First-principles data

orthorhombic Cu2Ta (space group Immm) was studied in HSE06 hybrid DFT, where its ΔH_f equals 0.20 eV per atom.